DFT results

r2SCAN run on Pt-Al compound PtAl2 [Fm-3m], fluorite lattice, pulled along [221], free to deform laterally and in shear (remark: past the first instability in r2SCAN) finished: distance between the Pt-Al neighbours that the load stretches most (at 12.5% tensile strain) = 2.732 Å, distance between the Pt-Al neighbours that the load stretches most (at 15% tensile strain) = 2.780 Å, distance between the Pt-Al neighbours that the load stretches most (at 17.5% tensile strain) = 2.833 Å, distance between the Pt-Al neighbours that the load stretches most (at 18.8% tensile strain) = 2.862 Å, distance between the Pt-Al neighbours that the load stretches most (at 20% tensile strain) = 2.890 Å, distance between the Pt-Al neighbours that the load stretches most (at 22.5% tensile strain) = 2.957 Å